crystal	theory	remark	log10 of the forward rate coefficient in s⁻¹ at 200 °C	log10 of the forward rate coefficient in s⁻¹ at 300 °C	log10 of the forward rate coefficient in s⁻¹ at 400 °C	log10(k_rev/s⁻¹) at 300 °C, per site at unit coverages
H-elimination step cyclo[CCHCH(O)CHCH]* → cyclo[CCCHCH(O)CH]* + H* on an Rh(100) slab	harmonic transition-state theory on optB88-vdW//rev-vdW-DF2	the same calculation in rev-vdW-DF2 missed its lab check on barriers	7.6	8.6	9.4	8.8